Q: What does DFT (r2SCAN) give for Mn₅Ti₃ in Im3̄m?
A: The enthalpy of formation is 0.1 eV atom⁻¹.

Q: What does HISS give for a neutral Sb-site vacancy (V(Sb)) in Au₃Ca₄Sb in I4/mmm (simulation box of 32 atoms)?
A: The electronic density of states near the Fermi level (within about 0.4 eV) is 0.398 states/eV per atom.

Q: What does vdW-DF3-opt1 give for Al₂InN₃ in R3?
A: The theoretical largest energy gap near the Fermi level is 1.861 eV and the theoretical ε(lowest unoccupied) − ε(highest occupied) is 1.861 eV.

Task: estimate the DFT (r2SCAN) result for Fe at the Cu position (Fe(Cu)) in AuCoCuSn₃ in P3̄m1 (site fraction 1/6) (remark: doubtful).
Answer: substitutional energy 0.3 eV

Task: estimate the hybrid DFT (HSE06) result for the (112̄0) surface plane of AuPSr in P6₃/mmc (4.3 Å thin film).
Answer: electron affinity χ 2.5 eV

Q: What does DFT (LDA) give for the (001) surface of Zr4TiC5 in I4/mmm (11.5 Å film) (remark: doubtful: it includes the strain energy of another functional's geometry)?
A: The γ_surf is 2.0 J m⁻².

Q: What does DFT (LDA) give for Mn₂S₆Ti in P3̄m1 (remark: doubtful: the moment doesn't fit the electron count, so bands are partly filled on this k-mesh)?
A: The largest single-site spin moment (m_max) is 3.228 μ_B.

Task: estimate the DFT (LDA) result for Co at the Si position (Co(Si)) in GeSi₂Sn in Fmm2 (site fraction 1/16) (remark: doubtful).
Answer: substitutional energy 1.2 eV

Task: estimate the PET-OMAD-S (machine-learned potential) result for Ru substituting for Hf (4-fold site) in Hf3Si2 in P4/mbm (1 in 24).
Answer: substitutional energy 0.5 eV

Task: estimate the DFT (PBEsol) result for a neutral Au-on-Cu antisite (4-fold site) in Ba2AuCu3As4 in P-4m2 (40-atom cell, from the pure elements).
Answer: ΔE_f -0.1 eV

Task: estimate the DFT (r2SCAN) result for SSe₃Zn₄ in Cm.
Answer: enthalpy of formation -0.9 eV atom⁻¹

Task: estimate the DFT (LDA) result for S at the Br position (S(Br)) in hexagonal Br₃La in P6₃/m (site fraction 1/18).
Answer: total spin magnetic moment of the cell 1 μ_B and largest single-site spin moment (m_max) 0.778 μ_B